SiC (space group P63mc), stacking fault (3,3) on (0001), 4H polytype, Zhdanov numbers counted towards the Si face, repeated every 55 Å / r²SCAN (remark: not checked against measurements) / calculated bandgap narrowing 0.239 eV / valence band maximum relative to that of the perfect crystal 0.013 eV / E_CBM − E_CBM(perfect crystal) -0.226 eV
AlN (space group F-43m), inclusion of four hexagonally stacked layers on (111), both faces together, repeated every 55 Å / TASK on r2SCAN geometries (remark: not checked against measurements) / calculated bandgap narrowing 0.495 eV / valence band maximum relative to that of the perfect crystal 0.344 eV / E_CBM − E_CBM(perfect crystal) -0.151 eV
cubic InAs (space group F4̄3m), three-layer twin on (111), both boundaries taken together, periodic images 53 Å apart / HSE06 on r2SCAN geometries (remark: not checked against measurements; the cell has little or no gap; a shift away from the gap comes only from the repetition) / calculated bandgap narrowing -0.012 eV / valence band maximum relative to that of the perfect crystal -0.001 eV / E_CBM − E_CBM(perfect crystal) 0.011 eV
ZnSe (space group F-43m), antiphase boundary on (110), after sliding sideways from the ideal structure, under 2% compressive biaxial strain in the plane, repeated every 30 Å / TASK on r2SCAN geometries (remark: not checked against measurements) / calculated bandgap narrowing 1.711 eV / valence band maximum relative to that of the perfect crystal 0.617 eV / E_CBM − E_CBM(perfect crystal) -1.094 eV